Q: What does PET-OMat-S (machine-learned potential) give for the Cd(Al) defect in PtPdAgAl [#99] (substitution level 1/8)?
A: The substitution energy is 2.17 eV.

Task: estimate the LAK result for Tl substituting for In in SrPt4In [F-43m] (1 in 4) (remark: doubtful: it includes the strain energy of another functional's geometry).
Answer: substitution energy 0.43 eV